formula, theory, remark, result
P63/mmc NiSb(10-10) on P-3m1 ZrS2(0001), r2SCAN+rVV10, this method failed a lab check: work of separation, work of separation per unit area 0.307 J/m²
MAX-phase Zr2InN(0001)/orthorhombic InPO4(001), r2SCAN+rVV10, this method failed a lab check: work of separation, work of separation per unit area 3.20 J/m²
tetragonal PbTiO3(100)/cubic PbTe(110), r2SCAN+rVV10, -, work of separation per unit area 0.533 J/m²; shortest interfacial contact distance 2.65 Å; interface dipole -0.113 eV
"orthorhombic Ru5Si3(100)/hexagonal Ru(0001), fit 2", r2SCAN+rVV10, -, work of separation per unit area 4.90 J/m²; shortest interfacial contact distance 2.35 Å; V_CPD -0.460 eV
I-42d MgGeAs2(110) on I-42d CuInSe2(110), r2SCAN+rVV10, -, work of separation per unit area 1.30 J/m²; shortest interfacial contact distance 2.35 Å; interface dipole -0.136 eV
trigonal SrGeTeO6(11-22)/cubic Mg2Ge(111), r2SCAN+rVV10, -, work of separation per unit area 1.82 J/m²; shortest interfacial contact distance 1.92 Å; interface dipole 1.59 eV
monoclinic La2Si2O7(011)/cubic Si(110), r2SCAN+rVV10, -, work of separation per unit area 0.978 J/m²; shortest interfacial contact distance 1.71 Å; interface dipole -3.02 eV
tetragonal BaTe2(112)/rhombohedral BaTiO3(11-20), r2SCAN+rVV10, -, work of separation per unit area 0.972 J/m²; shortest interfacial contact distance 2.49 Å; interface dipole 0.0327 eV
P-1 HfZrO4(001) [baddeleyite (001)] on I4/mmm Ba2ZrS4(001), r2SCAN+rVV10, -, work of separation per unit area 1.11 J/m²; shortest interfacial contact distance 2.66 Å; interface dipole 1.68 eV
cubic ZrO2(110)/B1 KI(110), r2SCAN+rVV10, -, work of separation per unit area 0.544 J/m²; shortest interfacial contact distance 2.64 Å; interface dipole -0.654 eV
F-43m DyNiSb(110) on Fm-3m KBr(100), r2SCAN+rVV10, -, work of separation per unit area 0.520 J/m²; shortest interfacial contact distance 2.60 Å; interface dipole 1.94 eV
R-3m B6P(10-11) on Fm-3m MgO(100), r2SCAN+rVV10, -, work of separation per unit area 0.493 J/m²; shortest interfacial contact distance 2.66 Å; interface dipole 0.273 eV